Computed values

bixbyite indium oxide (Ia-3, No. 206), complex of C incorporated on the O sublattice and a vacancy on the O sublattice (C_{O}–V_{O}), charge +1, spin 1/2, about C1 symmetry, nucleus: In with 5 O at 2.12 to 2.23 Å and 1 C at 2.45 Å, 2.45 Å from the atom with the most spin by HSE06 (remark: this charge is never the stable one; the isotropic part lacks core polarization) -> isotropic ¹¹⁵In hyperfine coupling a 325 MHz, axial ¹¹⁵In hyperfine coupling b (A∥ = a + 2b) 36.7 MHz
IGZO (InGaZnO4) (P2/m, No. 10), complex of Hf incorporated on the In sublattice and the O self-interstitial (Hf_{In}–O_{i}), Ga and Zn ordered in rows, charge +2, spin 1/2, on the In site with 6 O at a mean 2.19 Å, about Cs symmetry, nucleus: In with 6 O at 2.16 to 2.24 Å, 4.76 Å from the atom with the most spin by HSE06 (remark: the isotropic part lacks core polarization) -> isotropic ¹¹⁵In hyperfine coupling a -7.39 MHz, axial ¹¹⁵In hyperfine coupling b (A∥ = a + 2b) 0.17 MHz